Calculated properties

Compound, Space group, Case, Functional, Remark, Result
Pt₆ZrHo, Fm3̄m, "(111) surface, slab: large", RPBE, -, oxygen adsorption energy calculated with the RPBE functional 0.07 eV; energy of adsorption of OH (GGA-RPBE) -0.62 eV; O adsorption energy minus OH adsorption energy (RPBE) 0.70 eV
B2 AlPd, Pm3̄m, (110) surface, RPBE, -, oxygen adsorption energy calculated with the RPBE functional -0.365 eV
GaCoMn, I4mm, (110) surface, RPBE, -, oxygen adsorption energy calculated with the RPBE functional 0.08 eV
Sr2Cu6As5, I4/mmm, (107) surface, RPBE, -, oxygen adsorption energy calculated with the RPBE functional 0.35 eV
CaPtCu4, Cmmm, slab: large, RPBE, −0.30 eV and −0.27 eV on other faces, oxygen adsorption energy calculated with the RPBE functional -1.168 eV
Fe17Ni12, I-43m, (100) surface, RPBE, -, oxygen adsorption energy calculated with the RPBE functional -0.422 eV
CsPt2Te3, R-3m, (0001) surface, RPBE, relaxed again to a c axis 11% longer than its try's, oxygen adsorption energy calculated with the RPBE functional 1.748 eV; energy of adsorption of OOH (GGA-RPBE) 4.34 eV; O adsorption energy minus OOH adsorption energy (RPBE) -2.60 eV
Ag₃SrAs₂, C2/m, (201̄) surface, RPBE, -, oxygen adsorption energy calculated with the RPBE functional 0.394 eV; energy of adsorption of OOH (GGA-RPBE) 2.84 eV; O adsorption energy minus OOH adsorption energy (RPBE) -2.45 eV